DFT results

Within one-shot HSE06 on r²SCAN+rVV10 orbitals and geometries, a freestanding (010)-oriented ZrO2 thin film 6 cation layers thick, cut from the ferroelectric orthorhombic Pca2_1 phase (polar axis along c, 4 H2O adsorbed on each surface per 27 Å² cell) (remark: the same calculation in r2SCAN+rVV10 missed its lab check; the bare film is only metastable) is found to have a mean H2O uptake energy per molecule, relative to the adsorbate-free film (negative if downhill) of -1.002 eV.
Within one-shot HSE06 on r²SCAN+rVV10 orbitals and geometries, a freestanding (100)-oriented antipolar Pbca HfO2 thin film with a thickness of 6 cation layers (indexing cell: 10.0 × 5.2 × 5.0 Å, adsorbate: O (as peroxide), coverage per face: 1 O per 26 Å² cell) (remark: not checked against measurements; the bare film is only metastable) is found to have a reaction energy per O added to the bare film as a peroxide from O2 (negative if favourable) of 0.245 eV and an ionisation energy minus that of the adsorbate-free film (taken from the bulk valence band edge, mean of both sides) of -0.04 eV.